decomposition of SiH$_{3}$CH$_{3}$* into SiH$_{2}$CH$_{3}$* and H* over Si-terminated C54 TiSi$_{2}$(111) with CH$_{3}$CH(CH$_{3}$)O preadsorbed at 4.4 × 10¹⁴ cm⁻², 1.36 nm² surface supercell by harmonic transition-state theory on optB88-vdW//rev-vdW-DF2 (remark: the same calculation in rev-vdW-DF2 missed its lab check on clean surfaces' barriers; the surface itself rearranges; the layer rearranges into a lower form than its reference; an adsorbed state may be short-lived; the layer has a lower arrangement that the search missed; the saddle has no imaginary mode on a rigid slab; counts from the reactant's rearranged layer; the top may be too high, as its layer is in a higher form than the reactant's; the search may have missed a lower arrangement of the layer; may be too fast, as any rise to the separated fragments isn't counted; a reactant or product has no intact minimum) -> base-10 logarithm of the forward reaction rate constant in s⁻¹ at 200 °C -3.3, base-10 logarithm of the forward reaction rate constant in s⁻¹ at 300 °C -1.1, base-10 logarithm of the forward reaction rate constant in s⁻¹ at 400 °C 0.5
amorphous In-Ga mixed oxide with a molar In-to-Ga ratio of 2:1, O atom (bonded to 3 In and 1 Ga; 3.23 Å from the defect) at an O vacancy holding two H (charge 0; as two H on metals; the missing O was bonded to 2 In and 1 Ga; nearest metals Ga at 1.9 Å, In at 2.0 Å, In at 2.1 Å, In at 3.4 Å and In at 3.8 Å) by LAK on r²SCAN geometries (remark: such values missed their lab check; a learned potential made the glass; the structure isn't a minimum in HSE06; includes a lasting rearrangement of the glass) -> ¹⁷O QCC (C_Q) 1.34 MHz
amorphous mixed oxide of indium, gallium and zinc in the atomic proportions 1:1:2, O atom (bonded to 2 In and 1 Ga; 2.92 Å from the defect) at interstitial H (charge +1; as a hydroxyl; nearest metals Ga at 2.4 Å, Zn at 2.5 Å, Ga at 2.7 Å, Zn at 2.8 Å and In at 2.9 Å) by LAK on r²SCAN geometries (remark: such values missed their lab check; a learned potential made the glass) -> ¹⁷O QCC (C_Q) 4.44 MHz
Si4O5N2 on Si(001), interstitial O (charge 0; 0.5 Å into the Si from the interface; nearest its centre are O at 0.0 Å, Si at 1.6 Å and Si at 1.7 Å) in a stack by PBEsol on HSE06 geometries (remark: atoms' shifts narrowly missed their lab check; one small model of the interface) -> defect-induced initial-state Si 2p core-level shift for one atom 1.6 Å from the defect center 0.18 eV, defect-induced initial-state Si 2p core-level shift for one atom 1.7 Å from the defect center 0.38 eV, defect-induced initial-state O 1s core-level shift for one atom 2.5 Å from the defect center 0.01 eV, average initial-state O 1s BE shift due to the defect for 2 atoms 2.7 Å from its center 0.03 eV, defect-induced initial-state N 1s core-level shift for one atom 2.8 Å from the defect center 0.14 eV, defect-induced initial-state Si 2p core-level shift for one atom 2.9 Å from the defect center -0.11 eV
amorphous Ga-Zn oxide (Ga:Zn = 5:1), O atom (bonded to 3 Ga; 2.60 Å from the defect) (the lower in shift of 2 such) at an O vacancy with one H 2.4 Å away (charge -1; as H on metal; the missing O was bonded to 2 Ga and 1 Zn; the metals nearest to the vacant site are Ga at 1.5 Å, Zn at 1.7 Å, Ga at 2.1 Å, Ga at 2.6 Å and Ga at 2.9 Å) by r2SCAN meta-GGA (remark: not checked against measurements; a learned potential made the glass; metals trap two of the electrons; without the cell's charged background, about 0.2 eV higher per unit of positive charge; with the core hole its sign may differ) -> initial-state O 1s core-level binding energy shift relative to the O average in the defect-free film -0.07 eV, change in the atom's initial-state O 1s binding energy on introducing the defect -0.68 eV
monoclinic HfO$_{2}$ [P2$_{1}$/c], (C$_{\mathrm{O}}$ + Ti$_{\mathrm{Hf}}$) complex, charge +1, spin 1/2, on the O site with 3 Hf at a mean 2.08 Å, about C1 symmetry, nucleus: C with 1 O at 1.39 Å, 1 Ti at 1.96 Å and 2 Hf at 2.36 to 2.68 Å, part of the defect and with the most spin by HSE06 hybrid DFT (remark: this charge is never the stable one) -> isotropic ¹³C hyperfine coupling constant 63.3 MHz, dipolar ¹³C hyperfine coupling constant T (A∥ = a$_{iso}$ + 2T) 54.7 MHz, Voronoi spin population of the atom 0.615 electrons, PAW-sphere s spin population of the atom 0.019 electrons, PAW-sphere p spin population of the atom 0.305 electrons
La$_{3}$Rh$_{4}$Ge$_{4}$ [Immm], structure optimized with r2SCAN, axes chosen so that c > b > a by r2SCAN meta-GGA -> ballistic conductance per unit area across the (001) plane 0.181 ×10¹⁵ S/m², ballistic conductance per unit area across the (100) plane 0.388 ×10¹⁵ S/m², ballistic conductance per unit area across the (010) plane 0.350 ×10¹⁵ S/m², ballistic conductance per unit area across the (110) plane 0.366 ×10¹⁵ S/m², ballistic conductance per unit area across the (101) plane 0.387 ×10¹⁵ S/m², ballistic conductance per unit area across the (011) plane 0.347 ×10¹⁵ S/m²
cubic diamond (C), (Ge$_{\mathrm{C}}$ + N$_{\mathrm{C}}$) complex, global-minimum configuration found for each charge state by DD-r²SCAN -> lowest principal value of the force dipole tensor at defect charge q = 0 (positive when it dilates the crystal) 25.2 eV, middle principal value of the elastic dipole tensor P$_{ij}$ at q = 0 (positive = expands the crystal) 30.0 eV, largest eigenvalue of the defect force-dipole tensor at charge 0 (positive when the defect expands the lattice) 53.0 eV